DFT results

Task: estimate the ωB97X-D3(BJ) result for gaseous CdO⁻ (doublet, anion of: cadmium monoxide).
Answer: Cd-O distance 2.032 Å

Task: estimate the HSE06 result for polar Pca2₁ HfO₂ with cation-site V and anion-site N fractions of 6.25% and 3.12% respectively (stress-free, one quasi-random Hf30V2O62N2 cell) (remark: not checked against measurements).
Answer: lattice constant a 5.266 Å, lattice constant b 5.015 Å and lattice constant c 5.055 Å

Task: estimate the ωB97M-V/C-PCM//B3LYP-D4 result for F⁻-induced Ge-Ge bond breaking in GeH(GeH₃)₂-GeH₃ (a germanium cluster model) in water (3 further explicit waters, etchant at 1 mol/L, direct path with no adduct) (remark: this method missed its lab check).
Answer: Gibbs energy of the reactant complex relative to the separated reactants (25 °C) 47.5 kJ/mol, Gibbs energy of the first transition state relative to the separated reactants (Ge-F forms and Ge-Ge breaks, 25 °C) 135.3 kJ/mol, Gibbs energy of the intermediate relative to the separated reactants (with the bond broken and a new group on the center, 25 °C) 134.3 kJ/mol, Gibbs energy of the second transition state relative to the separated reactants (Ge-O forms and H transfer, 25 °C) 154.7 kJ/mol and Gibbs energy of the product complex relative to the separated reactants (25 °C) 75.6 kJ/mol

Q: What does r2SCAN+rVV10 give for W_4 on the (101) surface of α-cristobalite SiO₂ bearing 4.9 Cl atoms per nm² (unreacted with the surface) (remark: this method missed its lab check; may include a change of the surface itself; rests on an intact structure that is metastable against reacting with the surface)?
A: The energy of the heaped or upright form less the flat-lying form is -1.18 eV.

Task: estimate the RPBE on rescaled rev-vdW-DF2 geometries result for Ru in place of one Si atom in the top plane of the Si-terminated MnP-type RhSi(011) surface (axes b < a < c) (remark: the same calculation in rev-vdW-DF2 missed its lab check on pure metals).
Answer: substitution energy (Ru taken from solid Ru, Si returned to solid Si) 3.16 eV and segregation energy (from the like site 4.2 Å deep, negative if this site is favored) -0.66 eV

Q: What does rev-vdW-DF2 give for c-C(CH₂CH₃)CH₂CH₂CH₂CH₂/Ru(101̄1)?
A: The shortest bond from adsorbate C to surface Ru is 2.16 Å, the shortest bond from adsorbate H to surface Ru is 1.84 Å, the longest C-C bond length within the adsorbate is 1.54 Å and the C-H bond length within the adsorbate is 1.25 Å.

Task: estimate the transition-state theory with Eckart tunneling on PW6B95-D3(BJ)//ωB97X-D3(BJ) result for the gas-phase formation of Ir(C₂H₅)(acac)I(CO)₂ from Ir(acac)(CO)₂ and CH₃CH₂I via oxidative addition (acac: acetylacetonate) (remark: the same calculation in ωB97M-V missed its lab check on rates; may be far slower at low pressure; backside and radical paths weren't searched).
Answer: log10 of the rate constant in cm³ molecule⁻¹ s⁻¹ (100 °C, high-pressure limit) -38.2, log10 of the rate constant in cm³ molecule⁻¹ s⁻¹ (200 °C, high-pressure limit) -33.3, log10 of the rate constant in cm³ molecule⁻¹ s⁻¹ (300 °C, high-pressure limit) -30.1 and log10 of the rate constant in cm³ molecule⁻¹ s⁻¹ (400 °C, high-pressure limit) -27.8

Task: estimate the HSE06 on r2SCAN+rVV10 geometries result for co-substituted orthorhombic HfO₂ (space group Pbcn, No. 60) with cation-site occupancies of 6.25% Gd and 6.25% Sc and 3.12% of the O sublattice unoccupied to balance the charge (stress-free, one quasi-random Hf28Gd2Sc2O62 cell) (remark: not checked against measurements; 4f levels left out).
Answer: highest filled level relative to the polar Pca21 phase's (aligned at the anions) -0.36 eV and lowest empty level relative to the polar Pca21 phase's (aligned at the anions) -0.32 eV

Q: What does PBEsol give for Ba₃Sn₅ intermetallic (No. 63) (r2SCAN structure, axes b < a < c)?
A: The product ρλ of resistivity and mean free path (constant mean free path, along a) is 49.8 ×10⁻¹⁶ Ω m², the product ρλ of resistivity and mean free path (constant mean free path, along b) is 36.3 ×10⁻¹⁶ Ω m², the product ρλ of resistivity and mean free path (constant mean free path, along c) is 34.7 ×10⁻¹⁶ Ω m² and the product ρλ of resistivity and mean free path (constant mean free path, from the conductivity's mean over directions) is 39.3 ×10⁻¹⁶ Ω m².

Task: estimate the ωB97M-V//r2SCAN+rVV10 result for GeH₄* on β-Ga₂O₃(010) fluorinated with 2.9 on-top and 8.7 bridging F per nm² (coverage 0.73 per nm², intact) (remark: not checked against measurements; the surface is metastable, as it has a lower form).
Answer: adsorption energy (negative if bound) -0.60 eV

Task: estimate the r²SCAN result for substitutional N at the O site in amorphous InGaZnO₄ (charge +1, as N bonded to an O, with O bonded to In at 2.11 Å, In at 2.15 Å, and N bonded to Ga at 1.93 Å, Ga at 1.97 Å, In at 2.22 Å) (remark: a learned potential made the glass).
Answer: O-N bond length 1.527 Å, highest harmonic wavenumber of the defect's atoms, with the host held 776 cm-1, Bader charge of that O -0.89 e and Bader charge of that N -0.92 e

Q: What does ωB97X-D3(BJ) give for gaseous TaI (name: tantalum monoiodide) (remark: a ground state's spin is unsure)?
A: The Ta-I distance is 2.620 Å.

Q: What does rev-vdW-DF2 give for a van der Waals stack of two oppositely oriented HfS₂ monolayers in the AbC AcB arrangement (under a vertical pressure of 2 GPa, sites lettered from the bottom, anions in capitals) (remark: not checked against measurements)?
A: The valence band maximum relative to the vacuum above is -6.457 eV and the conduction band minimum relative to the vacuum above is -5.341 eV.

Q: What does r2SCAN with semicore states give for a Ga atom (bonded to 4 O at 1.81 to 1.88 Å) in a-InGaZnO (In:Ga:Zn = 1:1:4) (defect-free, quenched sample 1) (remark: such values missed their lab check; a learned potential made the glass)?
A: The quadrupole coupling C_Q of ⁷¹Ga is -8.7 MHz.

Task: estimate the RPBE result for S substituting for Cu at the metastable form of the coincidence interface of Al-terminated θ-CuAl2(001) with Ta-terminated WC-type TaN(0001) (one solute atom per 1.08 nm², matched at 3:15 surface cells, rotated by 15°, TaN strained by 0.1% and -3.7%) (remark: not checked against measurements; an idealized interface, with no sites tried inside the TaN; the clean interface may be only metastable).
Answer: segregation energy from a substitutional site in bulk CuAl2 (negative if bound) (most stable site) -1.48 eV

Q: What does RPBE at r2SCAN's lattice give for Si_Al in wurtzite AlN (charge +1, C3v symmetry, atom: the defect's Si, with 4 N as neighbours)?
A: The single-atom (Einstein) wavenumber (stiffest axis, with all other atoms held) is 547 cm-1.

Task: estimate the rev-vdW-DF2 result for SiCl₂F adsorbed at the Ni-terminated (100) face of δ-Ni₂Si, with axes b < a < c.
Answer: net Bader charge on the adsorbate -0.19 e, work function change on adsorption (one adsorbate per 1.05 nm²) 0.45 eV and highest harmonic wavenumber of the adsorbate 842 cm-1

Q: What does r2SCAN on r2SCAN+rVV10 geometries give for a surface Cu atom (bonded to 9 Cu, and to Mo of the adsorbate; 0.2 Å below the adsorbate-free surface's top heavy atom) beside intact adsorbed MoO2Cl2 on bare Cu(111) (coverage 1.14 per nm²) (remark: partly dissociated, with a bond stretched by over 18%; at best metastable, as a reacted form is lower)?
A: The Bader charge of Cu (ground state) is -0.18 e and the Bader charge of Cu (with the core hole, counting its charge) is 0.31 e.

Q: What does ωB97M-V//r2SCAN+rVV10 give for the reaction PhCOOH → C7H5O2* + H* (PhCOOH = benzoic acid) on amorphous Si3N4 with 4.3 NH2 and 4.3 NH per nm² (1.16 nm² cell) (remark: not checked against measurements; its edge-sharing tetrahedra may be unusually reactive; one patch of a glass that a learned potential made; the slab has a lower form)?
A: The reaction energy (from the separated reactants to the adsorbed products) is -1.37 eV.

Q: What does r2SCAN+rVV10 give for a free-standing (111) film of 8 cation layers cut from monoclinic (P21/c) Hf0.5Zr0.5O2 (Hf and Zr in alternate planes, in-plane lattice relaxed, with areas as cut, bare) (remark: not checked against measurements)?
A: The spacing between cation layers 1 and 2 (counted from the face with the higher vacuum level) is 2.837 Å, the spacing between cation layers 2 and 3 (counted from the face with the higher vacuum level) is 2.850 Å, the spacing between cation layers 3 and 4 (counted from the face with the higher vacuum level) is 2.848 Å, the spacing between cation layers 4 and 5 (counted from the face with the higher vacuum level) is 2.847 Å, the spacing between cation layers 5 and 6 (counted from the face with the higher vacuum level) is 2.849 Å and the spacing between cation layers 6 and 7 (counted from the face with the higher vacuum level) is 2.850 Å.

Q: What does r2SCAN+rVV10 on r2SCAN geometries give for Mg interstitial in a-SiO₂ (charge +1, Fermi level at mid-gap, mean over cells' lowest sites) (remark: not checked against measurements; a learned potential made the glass)?
A: The solution energy (against bulk Mg) is 0.25 eV and the solution energy (against a free Mg atom) is -1.56 eV.

Task: estimate the DD-PBE0 on HSE06 geometries result for S_Si in diamond cubic Si (No. 227) (charge +1, spin 1/2, about C3v symmetry, nucleus: Si with 3 Si at 2.35 Å and 1 S at 2.42 Å, 3.97 Å from the atom with the most spin) (remark: the isotropic part lacks core polarization).
Answer: isotropic ²⁹Si hyperfine coupling a -18.0 MHz and axial ²⁹Si hyperfine coupling b (A∥ = a + 2b) -10.2 MHz

Q: What does rev-vdW-DF2 give for an ordered monolayer of the carboxylic acid C11H5F17O2 (R-COOH → RCOO* + H*, R = 1H,1H,2H,2H-perfluorodecyl, H* on a surface anion) on bare (0001)-oriented α-Al₂O₃ substrate (remark: not checked against measurements; a small difference, which magnifies errors; at one density or more, includes a rearrangement of the surface)?
A: The reaction energy per added molecule (on going from 2.56 to 3.41 per nm², negative if favourable) is -3.1 eV.

Task: estimate the LDA result for antipolar orthorhombic (Pbca) Hf0.5Zr0.5O2 with uncompensated vacancies on 1.56% of the O sites (clamped to the polar phase's (001) plane at -2% biaxial strain, in its own lowest orientation, one quasi-random Hf16Zr16O63 cell) (remark: not checked against measurements).
Answer: shortest edge of the pseudocubic cell 4.897 Å, middle edge of the pseudocubic cell 5.093 Å and longest edge of the pseudocubic cell 5.195 Å